Simulation summary

chalcopyrite ZnSiAs2 (space group I-42d) / DFT-HSE06 / p-type Fermi surface complexity factor calculated with the HSE06 hybrid functional: 0.9 / mh* in the lightest direction (HSE06): 0.28 m_e / maximum effective mass of holes over all directions with the HSE06 hybrid functional: 0.42 m_e / min[E_VB1(k) − E_VB2(k)] for the top two valence bands near the VBM (HSE06): 0.05 eV / assured hole complexity factor calculated with the HSE06 hybrid functional: 0.9 / assured hole DOS mass mdh calculated with the HSE06 hybrid functional: 0.34 m_e
Nb5Si4 (space group P41212) / DFT-r2SCAN / cell volume per atom: 16 Å^3/atom